DFT results

Q: What does rVV10 give for PoSe2 [C2/m]?
A: The shear modulus (Hill average) is 18.64 GPa, the Young's modulus (Hill average) is 47.46 GPa and the Poisson's ratio (Hill average) is 0.273.